Q: What does r2SCAN molecular dynamics give for the recoil ejection of Hf from the surface of amorphous HfO2 after 0.8 per nm² O-to-2 Cl replacements on the bare surface (kick along the outward normal to the Hf atom, which has 5 Hf-O and 1 Hf-Cl bonds to the surface and lies 1.50 Å below the highest atom, 1.19 nm² cell at 0 K, one trajectory after a recoil of 18.69 eV) (remark: a learned potential made the glass)?
A: The gain in potential energy (at 13.25 fs) is 1.93 eV, the gain in potential energy (at 24.26 fs) is 3.84 eV, the gain in potential energy (at 38.77 fs) is 6.04 eV, the gain in potential energy (at 52.04 fs) is 6.56 eV, the gain in potential energy (at 68.91 fs) is 8.36 eV and the gain in potential energy (at 86.86 fs) is 10.71 eV.

Q: What does rev-vdW-DF2 give for the reaction Al(CH3CH(CH2)CH3)(iPr-amd)* → Al(iPr-amd)* + CH3CH(CH2)CH3* on Al/Cu-terminated θ-CuAl2(101) (iPr-amd: N,N'-diisopropylacetamidinate)?
A: The Al-C distance in the transition state (breaking bond) is 2.56 Å, the magnitude of the transition state's imaginary frequency (rigid slab) is 116 cm-1, the net Bader charge on the adsorbate in the transition state is 0.31 e and the zero-point correction to the forward barrier is -0.02 eV.